Simulation summary

O vacancy with 2 added H atoms near the amorphous La₂O₃/amorphous SiO₂ interface, within non-crystalline SiO₂, 1.6 Å from interface no. 1
functional: HSE06
remark: one site in one model; the defect moves or rebonds away from this site; the passivant doesn't stay bonded at the defect; an unsure charge correction; its depth differs with its charge; not checked against measurements
reaction energy for defect passivation using H₂ molecules as source or sink of atoms, Fermi level at the middle of the amorphous La₂O₃ band gap (exothermic negative): -1.94 eV